[optB88-vdW//rev-vdW-DF2] loss of one H atom from adsorbed CH₃C(CH₂)CH₃ to the Ru(101̄1) surface, leaving CH₃C(CH)CH₃* and H* (remark: the same calculation in rev-vdW-DF2 missed its lab check): Ea from the adsorbed reactant = 0.39 eV, transition-state energy referenced to the vapour-phase reactant = -1.09 eV
[optB88-vdW//rev-vdW-DF2] loss of one O atom from adsorbed HCOOH to the Mo(111) surface, leaving CHOH* and O* (remark: the same calculation in rev-vdW-DF2 missed its lab check): Ea from the adsorbed reactant = 0.69 eV, transition-state energy referenced to the vapour-phase reactant = -1.08 eV
[optB88-vdW//rev-vdW-DF2] AlBrCl* → AlCl* + Br* on Al/Sc-terminated Al₃Sc(111) (remark: the same calculation in rev-vdW-DF2 missed its lab check): Ea from the adsorbed reactant = 0.13 eV
[r²SCAN+rVV10//rev-vdW-DF2] loss of one Cl atom from adsorbed SiCl₂ to the Rh(111) surface, leaving SiCl* and Cl* (remark: the same calculation in rev-vdW-DF2 missed its lab check; the slab's lower magnetic state isn't used): Ea from the adsorbed reactant = 0.14 eV, transition-state energy referenced to the vapour-phase reactant = -3.87 eV
[rev-vdW-DF2] the reaction cyclo[C(CH2CH3)(SiCl2)CHCHCHCH]* → (EtCp)* + SiCl2* on Ni-terminated δ-Ni2Si(100) (axes b < a < c) (remark: this method missed its lab check): Ea from the adsorbed reactant = 1.32 eV
[rev-vdW-DF2] the reaction Pt(CH3)(CO)2* → Pt(CH3)(CO)* + CO* on Si-terminated PtSi(011) (axes b < a < c) (remark: this method missed its lab check): Ea from the adsorbed reactant = 0.27 eV
[optB88-vdW//rev-vdW-DF2] reaction Ir(CH2CHCHCH2)(Cp)* → Ir(CH2CHCHCH2)* + (Cp)* on Ir(111) (remark: the same calculation in rev-vdW-DF2 missed its lab check; the saddle is mainly another motion than the bond's breaking): Ea from the adsorbed reactant = 0.80 eV, transition-state energy referenced to the vapour-phase reactant = -0.26 eV
[RPBE//rev-vdW-DF2] H atom transfer from adsorbed AlHCl₂ to the Al-terminated Al₃Ta(110) surface, leaving AlCl₂* (remark: the top lies below the separated reactants or products): Ea from the adsorbed reactant = 0.52 eV, transition-state energy referenced to the vapour-phase reactant = -0.97 eV
[optB88-vdW//rev-vdW-DF2] elementary step MoO₂(NH₃)Br₂* → MoO₂(NH₃)Br* + Br* on β-Mo₂N(001) (Mo/N termination) (remark: the same calculation in rev-vdW-DF2 missed its lab check; further bonds break past the saddle): Ea from the adsorbed reactant = 0.48 eV
[optB88-vdW//rev-vdW-DF2] splitting of surface-bound SiHOCH(CH₂N(CH₃)₂)(CH₃) into surface-bound SiOCH(CH₂N(CH₃)₂)(CH₃) and one hydrogen adatom on the (111) face of copper (remark: the same calculation in rev-vdW-DF2 missed its lab check; a lower path, on which other bonds change too, may exist): Ea from the adsorbed reactant = 0.62 eV
[rev-vdW-DF2] the reaction Ti(CH3CH(CH3)O)2(NH2)* → Ti(CH3CH(CH3)OH)(CH3CH(CH3)O)(NH)* on N/Ti-terminated TiN(100) (remark: this method missed its lab check): Ea from the adsorbed reactant = 1.78 eV
[r²SCAN+rVV10//rev-vdW-DF2] formation of CH₃CH₂CHC* and an adsorbed hydrogen atom from CH₃CH₂CH₂C* on silicon-terminated C49-type TiSi₂(021) (Miller indices for a < c < b) (remark: the same calculation in rev-vdW-DF2 missed its lab check): Ea from the adsorbed reactant = 1.12 eV
[RPBE//rev-vdW-DF2] reaction Al(CH3CH(CH2)CH3)2(N(CH3)2)* → Al(CH3CH(CH2)CH3)(N(CH3)2)* + CH3CH(CH2)CH3* on Al-terminated γ-TiAl(110): Ea from the adsorbed reactant = 0.12 eV, transition-state energy referenced to the vapour-phase reactant = -0.12 eV
[r²SCAN+rVV10//rev-vdW-DF2] CH₂CH* → CH₂* + CH* on Si-terminated TaSi₂(101̄2) (remark: the same calculation in rev-vdW-DF2 missed its lab check): Ea from the adsorbed reactant = 0.85 eV
[optB88-vdW//rev-vdW-DF2] elementary step CH₂NH* → CH₂* + NH* on NiSi(111) with mixed Ni/Si termination (remark: the same calculation in rev-vdW-DF2 missed its lab check): Ea from the adsorbed reactant = 1.08 eV, transition-state energy referenced to the vapour-phase reactant = -1.32 eV
[r²SCAN+rVV10//rev-vdW-DF2] reaction Ni(Me-amd)2* → Ni(Me-amd)* + Me-amd* on Al/Ni-terminated NiAl(110), Me-amd: N,N'-dimethylacetamidinate (remark: the same calculation in rev-vdW-DF2 missed its lab check; the saddle has no imaginary mode on a rigid slab): Ea from the adsorbed reactant = 0.49 eV, transition-state energy referenced to the vapour-phase reactant = -2.96 eV